* C8H8CaO8 (P-1, #2): r²SCAN + SOC valence-band spin splitting 0.00 meV, spin-splitting parameter α of the valence band 0.00 eV Å, CB spin splitting 0.00 meV, spin-splitting coefficient αCB 0.00 eV Å
* C6H12Cl4N2O2Sn (P-1, #2): r²SCAN + SOC valence-band spin splitting 0.00 meV, spin-splitting parameter α of the valence band 0.00 eV Å, CB spin splitting 0.00 meV, spin-splitting coefficient αCB 0.00 eV Å
* RbSnSeS2 (P-1, #2): r²SCAN + SOC valence-band spin splitting 0.00 meV, spin-splitting parameter α of the valence band 0.00 eV Å, CB spin splitting 0.00 meV, spin-splitting coefficient αCB 0.00 eV Å
* C12H9CdN3O4 (P-1, #2): r²SCAN + SOC valence-band spin splitting 0.00 meV, spin-splitting parameter α of the valence band 0.00 eV Å, CB spin splitting 0.00 meV, spin-splitting coefficient αCB 0.00 eV Å
* CuBeP (P4/nmm, #129): r²SCAN + SOC valence-band spin splitting 0.00 meV, spin-splitting parameter α of the valence band 0.00 eV Å, CB spin splitting 0.00 meV, spin-splitting coefficient αCB 0.00 eV Å
* Tl2CdF4 (I4/mmm, #139): r²SCAN + SOC valence-band spin splitting 0.00 meV, spin-splitting parameter α of the valence band 0.00 eV Å, CB spin splitting 0.00 meV, spin-splitting coefficient αCB 0.00 eV Å
* In3GaO6 (R-3, #148): r²SCAN + SOC valence-band spin splitting 0.00 meV, spin-splitting parameter α of the valence band 0.00 eV Å, CB spin splitting 0.00 meV, spin-splitting coefficient αCB 0.00 eV Å
* Na2SiTeO6 (R3, #146): r²SCAN + SOC valence-band spin splitting 3 meV, CB spin splitting 0.00 meV
* SrSeO4 (Cmcm, #63): r²SCAN + SOC valence-band spin splitting 0.00 meV, spin-splitting parameter α of the valence band 0.00 eV Å, CB spin splitting 0.00 meV, spin-splitting coefficient αCB 0.00 eV Å
* Ca6PN2I3 (C2/m, #12): r²SCAN + SOC valence-band spin splitting 0.00 meV, spin-splitting parameter α of the valence band 0.00 eV Å, CB spin splitting 0.00 meV, spin-splitting coefficient αCB 0.00 eV Å
* YScV2O8 (I-4m2): r²SCAN + SOC valence-band spin splitting 0.00 meV, CB spin splitting 0.00 meV
* Ac(BH4)3 (Fm-3c, #226): r²SCAN + SOC valence-band spin splitting 0.00 meV, spin-splitting parameter α of the valence band 0.00 eV Å, ΔSO (conduction band) 0.19 eV, CB spin splitting 0.00 meV, spin-splitting coefficient αCB 0.00 eV Å
* Na3Ac2(BO3)3 (Amm2, #38): r²SCAN + SOC valence-band spin splitting 11 meV, spin-splitting parameter α of the valence band 0.14 eV Å, CB spin splitting 0.00 meV
* C7H6BrNO (P212121, #19): r²SCAN + SOC valence-band spin splitting 3 meV, CB spin splitting 0.00 meV
* Rb2NbOCl5 (I4mm, #107): r²SCAN + SOC valence-band spin splitting 0.00 meV, CB spin splitting 0.00 meV
* C15H17NO3 (P21): r²SCAN + SOC valence-band spin splitting 0.00 meV, CB spin splitting 0.00 meV